wurtzite aluminium nitride [P63mc], vacancy–Zr defect pair (Vac_{Al}–Zr_{Al}), charge +1, spin 3/2, about Cs symmetry, nucleus: Al with 4 N at 1.85 to 1.89 Å, 3.83 Å from the atom with the most spin, mean of 2 alike | DD-PBE0 on HSE06 geometries (remark: the ground state is unsure; the isotropic part lacks core polarization) | isotropic ²⁷Al HFCC: -8.63 MHz | ²⁷Al anisotropic hyperfine constant b (A∥ = a + 2b): 0.51 MHz